* Ga₆NP₅ in P3m1: DFT-r2SCAN lattice constant a 3.760 Å, lattice constant c 18.38 Å, density 4.334 g/cm³, mean distance to the nearest neighbour 2.255 Å
* CaCoF₅ in C2/m: DFT-r2SCAN lattice constant a 7.562 Å, lattice constant b 8.124 Å, lattice constant c 7.561 Å, density 3.165 g/cm³, mean distance to the nearest neighbour 1.935 Å, β of the conventional cell 118.8 °
* Ge₅Sn in P2₁/m, +0.5% biaxial strain in the (001) plane: DFT-r2SCAN lattice constant a 7.189 Å, lattice constant b 4.142 Å, lattice constant c 10.06 Å, density 5.342 g/cm³, mean distance to the nearest neighbour 2.492 Å, shortest distance from Sn to its first shell of neighbours 2.604 Å
* HfN in P63/mmc: DFT-r2SCAN lattice constant a 3.144 Å, lattice constant c 5.427 Å, density 13.76 g/cm³, mean distance to the nearest neighbour 2.266 Å, shortest distance from Hf to its first shell of neighbours 2.266 Å, longest distance from Hf to its first shell of neighbours 2.266 Å [experimental value: HfN (cubic, Fm-3m): density 13.84 g/cm³ (theoretical)]